## O vacancy with added NH near the a-Al<sub>2</sub>O<sub>3</sub>/a-SiO<sub>2</sub> interface, 0.6 Å into the a-Al<sub>2</sub>O<sub>3</sub> from interface 1
HSE06 hybrid DFT results
remark: one site in one model; this method missed its lab check
E<sub>t</sub> − E<sub>v</sub> (+1/0), a-Al<sub>2</sub>O<sub>3</sub>: 1.21 eV